Formula	System	Functional	Remark	Result
slab model of the orthorhombic Pca21 ZrO2 (111) surface (free-standing, 6 cation layers)	polar axis c, with 1 × (OH⁻ added on the positive face and H⁺ added on the negative face), doped with 2 N for O and 1 O vacancy per 46 Å² cell, dopants in the middle layers	r2SCAN+rVV10	not checked against measurements; the doped film is only metastable; sensitive to the arrangement of H; the k-mesh can miss a band edge	ionization potential E_vac − E_VBM at the positively polarized surface 6.54 eV; IE of the P⁻ face 5.92 eV; electron affinity of the positive polar surface 2.67 eV; electron affinity of the negative polar surface 2.05 eV; calculated band-gap energy (counting any surface states) 3.87 eV
freestanding (112)-oriented tetragonal Hf0.5Zr0.5O2 (P42/nmc) thin film with a thickness of 8 cation layers	Miller indices referred to a 3.6 × 3.6 × 5.2 Å cell, alternating Hf and Zr planes, 1 O each replaced by 2 Cl per surface per 37 Å² cell	r2SCAN+rVV10	not checked against measurements; it may have no barrier to the lower form; only metastable; the k-mesh can miss a band edge	ionization energy of the surface with the higher vacuum level 8.36 eV; ionisation potential referenced to the lower of the two faces' vacuum levels 8.25 eV; electron affinity χ on the side with the higher vacuum level 4.41 eV; E_vac − E_CBM on the side where the vacuum level is lower 4.31 eV